Calculated properties

Task: estimate the DFT (r2SCAN) result for a neutral Te vacancy (site 5 of 5) in a sheet of Sb4STe5 (20-atom cell) (remark: doubtful).
Answer: CBM depth below vacuum 4.3 eV

Task: estimate the DFT (LDA) result for the (110) surface of As2 Ba1 Cd1 Sr1 [Cmc2_1] (film thickness 8.7 Å).
Answer: CBM depth below vacuum 2.5 eV

Q: What does SG4 give for the (100) surface of ordered RbCl0.8I0.2 [I4/mmm] (film thickness 9.6 Å)?
A: The CBM depth below vacuum is 1.3 eV.

Task: estimate the HISS result for the (100) surface of Hg2 S3 Zn1 [Cmc2_1] (film thickness 6.0 Å).
Answer: CBM depth below vacuum 3.8 eV